[DFT-PBEsol] Li16Cu5Al11 intermetallic in F-43m: enthalpy of formation = -0.20 eV/atom
[G0W0@r2SCAN] SnAgIr2Zr2ScSb2 in Imm2, start: r²SCAN: G0W0-corrected r2SCAN minimum direct band gap = 1.35 eV, difference between the direct and fundamental band gaps (G0W0 from r2SCAN) = 0.21 eV
[DFT-HSE06] Pb2FeTaO6 in I4mm: magnetic moment = 0.00 μB/atom
[r2SCAN+U+rVV10] CuNi3O4 in C2/m: density ρ = 6.84 g/cm3, energy above the convex hull of competing phases = 15 meV/atom
[r2SCAN, static, by perturbation theory] Zn2BF4As in Cc: static powder d_eff = 3.66 pm/V, maximum static SHG coefficient for parallel polarizations = 6.52 pm/V
[DFT-HSE06] Cd2B2O5 (cadmium pyroborate) in P-1: magnetic moment = 0.00 μB/atom
[DFT-HSE06] Ca6PbN2Se in Fm-3m: magnetic moment = 0.00 μB/atom
[r2SCAN+rVV10, at 0 K, by one route] Cu2RbI2Br in Imm2: spontaneous polarisation = 26.0 μC/cm2
[DFT-r2SCAN] LiVS2 (lithium vanadium disulfide) in P31m: mean free path above which phonons carry half of the heat at 300 K (Boltzmann transport, r²SCAN) = 17.2 nm, proportion of heat-carrying phonon scattering due to four-phonon interactions in an r2SCAN BTE calculation at 300 K = 11.9 %
[DFT-r2SCAN] Zn2Sc2O5 (zinc scandium oxide) in R3m: κph,a (300 K, r2SCAN BTE) = 11.79 W/m-K, κ_lat,b (300 K, BTE, r2SCAN) = 11.79 W/m-K, c-axis phonon thermal conductivity κph at T = 300 K (Boltzmann transport equation, r²SCAN meta-GGA) = 8.13 W/m-K, mean free path above which phonons carry half of the heat at 300 K (Boltzmann transport, r²SCAN) = 32.6 nm, lattice contribution to the thermal conductivity at 300 K (directional average, single isotope per element, r2SCAN + BTE) = 10.75 W/m-K, proportion of heat-carrying phonon scattering due to four-phonon interactions in an r2SCAN BTE calculation at 300 K = 8.8 %
[r2SCAN+rVV10] Pb2Te3 (lead telluride) in C2/c: computed E_gap = 0.55 eV
[Boltzmann equation in r2SCAN] Th3P4 (thorium(IV) phosphide) in I-43d, temperature: 300: average lattice thermal conductivity at 300 K from the Boltzmann transport equation with r2SCAN = 4.46 W/m-K, lowest principal lattice thermal conductivity at 300 K from the phonon Boltzmann equation with r2SCAN force constants = 4.46 W/m-K, ratio of maximum to minimum directional lattice thermal conductivity at 300 K from the Boltzmann transport equation with the r2SCAN functional = 1.00, average phonon broadening relative to mode frequency at 300 K from the BTE with the r2SCAN functional = 1.10 %, ratio of coherence conductivity κc to total lattice thermal conductivity κL at 300 K (BTE with the r2SCAN functional) = 3.85 %
[r2SCAN+U] BaTiV2O6 in Cmc21: incompressibility = 102 GPa
[r2SCAN, with independent particles] half-Heusler BiIrHf: film extinction coefficient at 365 nm = 2.71, film n at 365 nm = 4.30
[DFT-r2SCAN] WScMgLiN4 in Pc: enthalpy of formation = -1.22 eV/atom
[DFT-r2SCAN] Sc4P3S in Pm-3m: enthalpy of formation = -1.85 eV/atom